{"formula": "AgInSn2", "sg": "P4/mmm", "case": "Pb substituting for Ag, 1 in 9", "xc": "r2SCAN", "mean dopant–neighbour distance over the 12 closest atoms [Å]": 3.328}
{"formula": "rhombohedral ordered MgSe0.25Te0.75", "sg": "R3m", "case": "(11-20) facet, 6.7 Å thick film", "xc": "HSEsol", "calculated band gap Eg [eV]": 3.1}
{"formula": "monoclinic Ga4As3Bi", "sg": "C2", "case": "indium incorporated on the gallium sublattice (In(Ga)) (next to 2 As and 2 Bi), 1 of 24 replaced", "xc": "r2SCAN+D4", "remark": "doubtful: it includes the strain energy of another functional's geometry", "energy of substitution [eV]": 0.4}
{"formula": "tetragonal V7Ir", "sg": "I4/mmm", "xc": "r2SCAN+rVV10+SOC", "DOS within ~0.4 eV of EF [states/eV per atom]": 0.961}
{"formula": "tetragonal Ag2HgGeS4", "sg": "I-42m", "case": "oxygen incorporated on the sulfur sublattice (O(S)), 1 of 16 replaced", "xc": "HSE06", "calculated largest energy gap near the Fermi level [eV]": 1.182, "calculated electronic gap between occupied and empty levels [eV]": 1.182}
{"formula": "orthorhombic Nb2Pt3", "sg": "Immm", "case": "(001) facet, 14.2 Å thick film", "xc": "rev-vdW-DF2", "DOS within ~0.2 eV of EF [states/eV per atom]": 1.109}
{"formula": "triclinic MgZn5Ge3O12", "sg": "P1", "xc": "r2SCAN+D3(BJ)-ATM", "calculated band gap Eg [eV]": 2.9}
{"formula": "trigonal RbHgTlCl6", "sg": "P312", "xc": "PBEsol", "polycrystalline shear modulus in the Voigt-Reuss-Hill approximation [GPa]": 4.28, "Hill Young's modulus EH [GPa]": 11.70, "elastic stiffness constant C11 [GPa]": 29.22, "elastic stiffness constant C12 [GPa]": 18.83, "elastic stiffness constant C13 [GPa]": 10.32}
{"formula": "rhombohedral LaYSeS", "sg": "R3m", "case": "(11-20) facet, 8.0 Å thick film", "xc": "LDA", "calculated band gap Eg [eV]": 0.0}
{"formula": "Mg3Bi2", "sg": "R-3c", "case": "(0001) surface, 11.5 Å film", "xc": "LAK", "electron affinity (EA) [eV]": 4.3}
{"formula": "tetragonal NbNiAl2", "sg": "I-4m2", "case": "(100) facet, 5.7 Å thick film", "xc": "MS1", "calculated band gap Eg [eV]": 0.0}
{"formula": "Mg3Gd", "sg": "Fm-3m", "case": "(110) surface, 7.7 Å film", "xc": "optB86b-vdW+U+SOC", "remark": "not the ground state", "WF [eV]": 3.8}
{"formula": "rhombohedral SrBiFeTiO6", "sg": "R3", "case": "fluorine incorporated on the oxygen sublattice (F(O)) (next to 1 Fe and 1 Ti), 1 of 24 replaced", "xc": "r2SCAN+rVV10", "remark": "not the ground state", "total spin magnetic moment of the cell [Bohr magnetons]": 19, "largest on-site spin moment [Bohr magnetons]": 3.979}
{"formula": "ordered Zr0.5Ti0.5I2", "case": "neutral zirconium monovacancy (V(Zr)) in a sheet, supercell of 36 atoms", "xc": "HISS", "calculated electronic gap between occupied and empty levels [eV]": 1.381, "total spin magnetic moment of the cell [Bohr magnetons]": 2, "largest on-site spin moment [Bohr magnetons]": 1.528}
{"formula": "trigonal CrWOs6", "sg": "P-3m1", "xc": "MACE-MPA-0 (machine-learned potential)", "mean atomic volume [A^3/atom]": 14}
{"formula": "monoclinic In5GaP4Sb2", "sg": "Cm", "case": "lead incorporated on the indium sublattice (Pb(In)) (site 2 of 5), 1 of 15 replaced", "xc": "HSE06", "remark": "doubtful: it includes the strain energy of another functional's geometry", "energy of substitution [eV]": 1.6}